First-principles data

harmonic transition-state theory on r²SCAN+rVV10//rev-vdW-DF2 run on the reaction RuF2* + H* → RuF* + HF* on Al-terminated RuAl(100) (remark: the same calculation in rev-vdW-DF2 missed its lab check on barriers; only an estimate, as no saddle converged) finished: log10 of the forward rate constant in s⁻¹ at 200 °C, per site at unit coverages = -5.3, log10 of the forward rate constant in s⁻¹ at 300 °C, per site at unit coverages = -1.9, log10 of the forward rate constant in s⁻¹ at 400 °C, per site at unit coverages = 0.5, log10 k_b (s⁻¹ per site, unit coverages) at 300 °C = 12.2
r²SCAN-D4//ωB97X-D3(BJ) run on bond scission in a free TeO(OH)2 molecule to form TeO(OH) and OH (remark: not checked against measurements) finished: bond dissociation energy D_0 = 3.07 eV
PBEsol on rescaled r²SCAN geometries run on ruthenium metal (Ru) in P6_3/mmc, free-standing (11-20) nanofilm (thickness 0.68 nm), 5 atomic layers, 300 K, current along [1-100] (remark: not checked against measurements; functionals differ widely on its moments) finished: width-normalised ballistic conductance for a chemical potential shift of -0.2 eV = 8.14 G₀/nm, width-normalised ballistic conductance for a chemical potential shift of -0.1 eV = 8.48 G₀/nm, width-normalised ballistic conductance for a chemical potential shift of +0.1 eV = 7.35 G₀/nm, width-normalised ballistic conductance for a chemical potential shift of +0.2 eV = 7.14 G₀/nm
r²SCAN+rVV10 run on Ca-doped antipolar orthorhombic Pbca ZrO2 with 3.12% Ca on the cation sites and 1.56% charge-compensating O vacancies on the O sites, clamped to the polar phase's (001) plane at -2% biaxial strain, in its own lowest orientation, one quasi-random Zr31CaO63 cell (remark: not checked against measurements) finished: ΔE relative to the polar Pca2_1 film = -42.8 meV per formula unit
r²SCAN+rVV10 run on F-terminated amorphous SiO2 (4.1 F nm⁻²), O atom (in C4H12HfO4; bonded to C and Hf; one of 3 alike) of reacted Hf(OMe)4 (split into C3H9HfO3 (on O) and CH3O (on Si)), coverage 0.69 per nm² (remark: one small patch, and a learned potential made the glass; the surface is metastable, as it has a lower form; other products may be lower) finished: interatomic distance between bonded O and C atoms = 1.42 angstrom, interatomic distance between bonded O and Hf atoms = 1.95 angstrom, Δz above the uppermost heavy atom of the adsorbate-free surface = -1.0 angstrom
B2GP-PLYP-D3(BJ)//ωB97X-D3(BJ) run on gaseous AlH(OSiMe3), name: hydrido(trimethylsiloxo)aluminium (remark: not checked against measurements) finished: IE_v = 7.57 eV, adiabatic ionisation energy to the rearranged cation = 6.49 eV, VEA = 0.68 eV, adiabatic electron affinity = 1.10 eV, anion vertical electron detachment energy (VEDE) = 1.56 eV
r²SCAN+rVV10 run on a free-standing (111) film of 2 cation layers cut from polar orthorhombic (Pca21) ZrO2, polar axis c, with 4 × (O replaced by 2 F) on each face per 46 Å² cell, faces named by its polarization as cut (remark: not checked against measurements; the film left that phase as it relaxed, and what it became depends on the search; the phase may yet survive in DFT) finished: average bond distance in metal layer 1 counting from the positively polarised surface = 2.096 angstrom, average bond distance in metal layer 2 counting from the positively polarised surface = 2.107 angstrom
PBEsol run on iron (Fe) in Im-3m, (100) surface plane, 15.3 Å slab, relaxed in the 1×1 cell, cut between atomic planes 1.39 Å apart, for the outermost Fe atom finished: out-of-plane displacement Δz from the bulk site (positive outward) = 0.00 angstrom, lateral displacement relative to the bulk-terminated position = 0.00 angstrom, Bader charge = 0.07 e, nearest-neighbor Fe-Fe distance = 2.402 angstrom, atomic moment μ_at = 2.86 μB